{"compound": "an O vacancy with 2 N in place of 2 O beside it near the interface of amorphous SiO2 on amorphous InGaZnO4", "system": "0.7 Å into the amorphous InGaZnO4 from interface 2", "method": "r2SCAN", "remark": "one site in one model; a lower structure may be missing; its depth differs with its charge; not checked against measurements", "passivation reaction energy (negative if exothermic) exchanging atoms with N2 molecules and O2 molecules (Fermi level at mid-gap of amorphous InGaZnO4) [eV]": 9.04}
{"compound": "an O vacancy with 2 N in place of 2 O beside it near the interface of orthorhombic Hf0.5Zr0.5O2(100) on amorphous Al2O3", "system": "0.7 Å into the amorphous Al2O3 from interface 1", "method": "HISS", "remark": "one site in one model; a lower structure may be missing; not checked against measurements", "passivation reaction energy (negative if exothermic) exchanging atoms with N2 molecules and O2 molecules (Fermi level at mid-gap of orthorhombic Hf0.5Zr0.5O2) [eV]": 9.19}